Simulation summary

Q: What does PET-OMat-S (machine-learned potential) give for RbLiSnCl6 (P312)?
A: The formation energy from the elements is -1.6 eV/atom.